Q: What does r2SCAN on HSE06 geometries give for interstitial Nb in diamond cubic Si (space group Fd-3m) (charge +2, spin 3/2, about Td symmetry, nucleus: Si with 4 Si at 2.35 to 2.36 Å, 4.54 Å from the atom with the most spin, mean of 12 alike) (remark: sensitive to the k-mesh)?
A: The spin density integrated over the atom's Voronoi cell is 0.006 electrons.

Q: What does r²SCAN give for a defect pair of an Al-on-Hf substitution and H in an interstitial position in monoclinic hafnia (space group P21/c) (charge 0, C1 symmetry, local vibrational mode: the highest of 2, mainly a stretch of O-H)?
A: The H→D isotope shift of the defect's harmonic vibrational frequency is -989.2 cm^-1, the ratio of harmonic wavenumbers before and after replacing the H atom in the defect with deuterium is 1.376 and the ¹⁶O → ¹⁸O isotope shift of the harmonic frequency for an O atom 0.97 Å from the defect H atom is -11.2 cm^-1.

Task: estimate the r2SCAN+rVV10 result for a lone W atom on unsupported monolayer 1H-MoS2 with one S vacancy on the upper face, under 4% in-plane biaxial tension (remark: this method missed its lab check).
Answer: Eb at the lowest-energy site, relative to the free atom (positive = bound) 5.75 eV, transition-state energy for penetration relative to the free atom -3.61 eV, energy at the most stable site relative to bulk W 2.61 eV, transition-state energy for passing through the sheet, relative to bulk W 4.75 eV, ΔE at the most stable site, relative to an adatom on the defect-free sheet -0.79 eV and saddle-point energy for permeation through the sheet, relative to an adatom on the pristine sheet 1.34 eV

Q: What does transition-state theory on r2SCAN+rVV10 (no better than guessing on published processes) give for the initial uptake of dicarbonyl(methylcyclopentadienyl)(nitrosyl)molybdenum with no inhibitor on bare Pt(111) surface relative to amorphous SiO2 with 4.1 OH nm⁻² (precursor pressure of 10 Pa) (remark: this method missed its lab check on sticking probabilities; first steps on ideal surfaces, not a film's selectivity; one patch of a glass that a learned potential made; the slab has a lower form; this approach missed its lab check on selectivity; uptake on Pt(111) may be too high)?
A: The log10(R_Pt(111)/R_SiO2) for uptake at 150 °C is 13.4, the log10(R_Pt(111)/R_SiO2) for uptake at 250 °C is 11.8 and the log10(R_Pt(111)/R_SiO2) for uptake at 350 °C is 10.7.

Q: What does rev-vdW-DF2 give for the transition state for N diffusion into Ir(111) (the most weakly bound atom of an adsorbed layer of 10.3 N atoms/nm² (6 per cell), with the others left on the surface, between its most stable site up to 2.15 Å deep and that 2.15 to 4.3 Å deep)?
A: The greatest distance moved by a host atom under the combined influence of the cell's N atoms is 1.08 Å and the host-lattice strain energy per cell due to all N atoms is 5.52 eV.

Q: What does rev-vdW-DF2 give for the dissociation of adsorbed MoO2Cl into adsorbed MoOCl and O on Mo(110)?
A: The dTS(Mo-O), breaking bond is 3.00 Å, the TS imaginary mode frequency with a frozen slab (absolute value) is 184 cm^-1, the total net Bader charge of the adsorbed species in the TS geometry is -2.16 e and the ZPE(TS) − ZPE(reactant state) is -0.01 eV.

Task: estimate the HSE result for an added C atom (bonded to 1 O at 1.18 Å and 2 Zn at 2.15 to 2.21 Å; 2.2 Å into the amorphous InGaZn4O7 from the interface) at C on O's site with added H (charge +4; spin moment 1 μB; 1.6 Å into the amorphous InGaZn4O7 from the interface) in a stack of a-Al2O3/a-InGaZn4O7 stack (remark: one small model of the interface; includes a wider rearrangement of the stack; a lower structure may be missing).
Answer: carbon partial atomic charge (IAO scheme, ground state) -0.25 e

Task: estimate the r2SCAN with HSE06 band edges result for a Rh-on-Al substitution in zinc-blende aluminum arsenide (space group F-43m) (growth conditions chosen to minimise the dopant's formation energy, chemical potentials of -1.3 eV (Rh) and -1.03 eV (Al) referenced to the elements) (remark: not checked against measurements).
Answer: formation energy (charge +2, Fermi level at VBM) 1.91 eV, formation energy (charge 0, Fermi level at VBM) 2.70 eV, formation energy (charge -1, Fermi level at VBM) 4.09 eV, formation energy (charge -2, Fermi level at VBM) 6.19 eV, formation energy (charge -3, Fermi level at VBM) 8.99 eV and formation energy with the Fermi level at midgap 2.70 eV